bulk antipolar orthorhombic (Pbca) HfO2; one-shot HSE06 on r²SCAN+rVV10 orbitals and geometries (remark: not checked against measurements); relative energy with the bulk monoclinic (P21/c) phase set to zero: 56.9 meV per cation